{"formula": "AgCr4Se6Te2Zn", "sg": "R3m", "xc": "r2SCAN+rVV10", "remark": "doubtful: it includes the strain energy of another functional's geometry", "energy of mixing from Cr4AgZnTe8 and Cr4AgZnSe8 in the F-43m structure [meV/atom]": 15.42}